A (110)-oriented surface of cubic ZrPdNiSn [F-43m, no. 216] (6.8 Å thick layer) was studied in DFT (r2SCAN), where its surface energy γ equals 1.45 J/m².

Within DFT (PBEsol), a (100)-oriented surface of tetragonal ordered CsCl<sub>0.75</sub>Br<sub>0.25</sub> [I4/mmm, no. 139] (3.5 Å thick layer) is found to have a surface energy γ of 0.11 J/m².

Within hybrid DFT (HSE06), a (110)-oriented surface of cubic Ra<sub>2</sub>PbTeO<sub>6</sub> [Fm-3m, no. 225] (9.2 Å thick layer) is found to have a surface energy γ of 0.69 J/m².

Within PET-OMat-S (machine-learned potential), the (100) surface of BaMn2Ge2 [I4/mmm] (4.0 Å film) is found to have a surface energy γ of 0.95 J/m².

Within DFT (r2SCAN), a (101)-oriented surface of tetragonal CaWO<sub>4</sub> [I4<sub>1</sub>/a, no. 88] (9.5 Å thick layer) is found to have a surface energy γ of 0.70 J/m².

A (100)-oriented surface of tetragonal Sr<sub>4</sub>Bi<sub>2</sub>O [I4mm, no. 107] (12.4 Å thick layer) was studied in vdW-DF3-opt2 (remark: doubtful: it includes the strain energy of another functional's geometry), where its surface energy γ equals 0.80 J/m².

Within r2SCAN+SOC, a (110)-oriented surface of cubic TaIrZn<sub>2</sub> [F-43m, no. 216] (6.5 Å thick layer) is found to have a surface energy γ of 1.95 J/m².

A (100)-oriented surface of triclinic LiCl<sub>2</sub> [P-1, no. 2] (14.0 Å thick layer) was studied in BLYP+D3 (remark: doubtful: it includes the strain energy of another functional's geometry), where its surface energy γ equals 0.27 J/m².